[r²SCAN+SOC] RuRh2Pt (space group I-4m2), (100) surface, 7.6 Å film: density of states within about 0.2 eV of the Fermi level = 1.626 states/eV per atom
[r²SCAN+D3(BJ)] Ta2MoWS3Se5 (space group Cm): density of states within about 0.4 eV of the Fermi level = 0.331 states/eV per atom, energy of mixing from Ta2Mo2S3Se5 and Ta2W2S3Se5 in the Cm structure = -0.615 meV/atom
[HISS+SOC] Ga3AlN2As2(010) surface (space group No. 8), thickness t = 3.5 Å: theoretical band gap = 3.41 eV
[DFT (PBEsol)] CoPdNi5(11-20) surface (space group No. 160), thickness t = 3.8 Å: surface energy = 2.45 J/m2
[DFT (PBEsol)] Ba3Pb5 (space group No. 63), gallium incorporated on the lead sublattice (Ga_Pb) (11-fold site), site fraction 1/20: substitution energy = 0.28 eV
[DFT (PBEsol)] La3Ni3Ge2(010) surface (space group No. 63), thickness t = 10.3 Å: work function = 2.44 eV
[SevenNet-l3i5 (machine-learned potential)] PbCuF4(100) surface (space group No. 12), thickness t = 11.7 Å: surface energy = 0.23 J/m2
[DFT-LDA] TiPt3Se8 (space group No. 10): density of states within about 0.4 eV of the Fermi level = 0.328 states/eV per atom